Compound & Symmetry & Functional & net magnetization [μB/atom] \\
\hline
Y2NiF8 & C2/m, No. 12 & HSE06 & 0.2 \\